First-principles data

r²SCAN gives CaGe₂NbO₇ in C2, No. 5 a mean Bader charge on calcium atoms of 1.65 e, a mean Bader charge on germanium atoms of 2.49 e, a mean Bader charge on niobium atoms of 2.57 e and a mean Bader charge on oxygen atoms of -1.31 e.
r²SCAN predicts that V₄MnGa in P4/mmm, No. 123 has a net spin moment of 0.00 μB/atom.
r²SCAN predicts that NaSnS₂ in R3̄m, No. 166 has a CIELAB lightness L* of 56, a CIELAB a* of -3, a b* (CIELAB color) of -9 and a CIELAB chroma of 9.
r²SCAN+rVV10 shifted to the HSE06 gap gives K₂EuMgSb₂ in Pmc2₁, No. 26 a long-wavelength refractive index of 2.84, a clamped-ion dielectric permittivity ε(∞) of 8.08, a RI at 589 nm of 2.78, an optical anisotropy Δn in the long-wavelength limit of 0.269, a refractive-index anisotropy at 589 nm of 0.163 and a photon energy hν at the 1 per micron onset of direct absorption of 1.02 eV.
r²SCAN+rVV10 gives 119Sn Mössbauer spectroscopy of BaSnSb in P4/nmm, No. 129 a Sn isomer shift δ (vs. CaSnO₃ or SnO₂) of 2.58 mm/s, a nuclear quadrupole splitting of Sn of 1.87 mm/s, an electric field gradient Vzz at Sn of -22.5 ×10²¹ V/m² and a Sn quadrupolar asymmetry parameter ηQ of 0.00.
r²SCAN+rVV10 gives C₃₄H₃₀N₂NiO₁₂ in P1̄, No. 2 an elastic modulus c44 of 13.1 GPa, an elastic modulus c55 of 9.4 GPa, an elastic modulus c66 of 32.9 GPa, an elastic modulus c14 of -5.4 GPa, an elastic modulus c15 of 1.3 GPa and an elastic modulus c16 of -11.0 GPa.
r²SCAN+rVV10 gives Cs₄AuHCl₂ in P2/m, No. 10 a ΔE(VB1–VB2) of 0.83 eV.
r²SCAN gives Ba₂PtCu in P2₁/m, No. 11 a total DOS at the Fermi energy calculated with SOC of 0.57 per eV per atom.